Computed values

Zn4Pb3GeO8, sheet
functional: DFT (PBE)
remark: doubtful: the cell and its end members may not have kept one structure
mixing enthalpy ΔH_mix with respect to ZnPbO2 and ZnGeO2 in the same 2D structure: -16.96 meV atom⁻¹